Calculated properties

At the r²SCAN+D3(BJ)-ATM level, CdHgZn2Te4 (P-4m2, No. 115) (remark: doubtful) shows a mean electronic dielectric constant ε_∞ of 8.883 and a directionally averaged long-wavelength refractive index of 2.981.
According to r2SCAN, an In-for-Sn substitution (In(Sn)) in AgSn2Bi (P21/m, No. 11) (1 in 12) has a N(E) within ~0.4 eV of E_F of 0.438 states/eV per atom.